Q: What does HSE06@PBE give for the (010) surface of LiSbSe2 (space group P21/m) (14.4 Å film)?
A: The ionisation energy is 5.13 eV.

Task: estimate the DFT (PBE) result for monoclinic Al8C3SiGe2 (space group Cm).
Answer: DOS within ~0.4 eV of EF 0.188 states/eV per atom